{"formula": "rhombohedral B1 Br2 O3 Rb1 Zn2", "sg": "R32", "case": "Se atom occupying a Br lattice site, 1 in 8", "xc": "r²SCAN", "ΔE_sub [eV]": 2.81}
{"formula": "hexagonal Au3 Cu2 Zr3", "sg": "P-62m", "case": "Nb atom occupying a Zr lattice site, 1 in 9", "xc": "PET-OMAD-S (machine-learned potential)", "ΔE_sub [eV]": 1.21}
{"formula": "marcasite-type RuN2", "case": "Zn atom occupying a Ru lattice site, 1 in 8", "xc": "r²SCAN", "ΔE_sub [eV]": 0.24}
{"formula": "tetragonal Al3 V2", "sg": "P4/m", "case": "In atom occupying an Al lattice site (next to 6 Al and 6 V), 1 in 18", "xc": "HSE", "ΔE_sub [eV]": 1.16}
{"formula": "C15 TiCo2", "sg": "Fd-3m", "case": "Ca substituting for Co, 1 in 16", "xc": "GGA-PBEsol", "ΔE_sub [eV]": 4.15}
{"formula": "orthorhombic Pb8 S1 Se6 Te1", "sg": "Cmmm", "case": "Sb atom occupying a Se lattice site (site 2 of 2), 1 in 12", "xc": "rev-vdW-DF2", "remark": "doubtful: it includes the strain energy of another functional's geometry", "ΔE_sub [eV]": 1.87}
{"formula": "monoclinic Cu2 Ge1 Pd6", "sg": "C2/m", "case": "As atom occupying a Ge lattice site, 1 in 4", "xc": "PET-OMat-S (machine-learned potential)", "ΔE_sub [eV]": 0.49}
{"formula": "cubic pyrochlore Ca2Nb2O7", "case": "K atom occupying a Ca lattice site, 1 in 8", "xc": "HSE", "ΔE_sub [eV]": 5.02}